Calculated properties

| compound | functional | remark | result |
|---|---|---|---|
| a single Ni adatom on two layers of pseudomorphic Ni on Cu(100) | DFT (PBEsol) | the added element's arrangement is assumed | d(ad–Ni), shortest, most stable site 2.30 Å; adatom z coordinate at its ground-state site, with the clean surface's topmost atom at z = 0 1.43 Å; q$_{Bader}$ at the most stable adsorption site 0.01 e; absolute value of the Hirshfeld-projected spin moment on the adatom, most stable site 0.84 μB |
| a single Cl adatom on Ni(111) | RPBE | - | d(ad–Ni), shortest, most stable site 2.32 Å; adatom z coordinate at its ground-state site, with the clean surface's topmost atom at z = 0 1.83 Å; q$_{Bader}$ at the most stable adsorption site -0.49 e; absolute value of the Hirshfeld-projected spin moment on the adatom, most stable site 0.07 μB; ΔE(hcp − fcc) 0.052 eV |
| a single Ni adatom on one layer of pseudomorphic Ni on Ru(0001) | DFT (PBEsol) | the added element's arrangement is assumed | adatom–Ni bond length (shortest) at the lowest-barrier diffusion transition state 2.21 Å; saddle-point height over the outermost atom of the clean surface, lowest-energy hopping path 1.57 Å; atoms-in-molecules (AIM) charge at the saddle point of the minimum-barrier hop 0.00 e; Hirshfeld spin moment (absolute value) of the diffusing adatom at the top of the lowest hopping barrier 0.80 μB |